DFT results

niobium incorporated at one Si lattice site 3.2 Å beneath the Mo<sub>3</sub>Si(110) surface (Si-terminated) by rev-vdW-DF2 → Nb height above the topmost atoms of the clean surface -3.15 angstrom, distance of Nb from the ideal lattice position 0.08 angstrom, Nb–Mo NN distance 2.69 angstrom, q<sub>Bader</sub>(Nb) 0.57 e, maximum atomic displacement d<sub>max</sub> in the host 0.14 angstrom